Computed values

Crystal  Symmetry  Theory  Result
MoMn₄Ru  F4̄3m, #216  r2SCAN meta-GGA  ε″ (interband, 0.5 eV) 85; ε″ (interband, 0.75 eV) 54; ε″ (interband, 1 eV) 46; ε″ (interband, 1.25 eV) 42; ε″ (interband, 1.5 eV) 43; ε″ (interband, 2 eV) 31
Zn₂InPN₄  Pmn2₁, #31  GW (G₀W₀@r2SCAN)  calculated minimum direct band gap 3.02 eV; Z_VBM 0.78; QP weight at the CBM 0.82; calculated band gap with SOC 2.98 eV; calculated SOC-corrected minimum direct gap 3.02 eV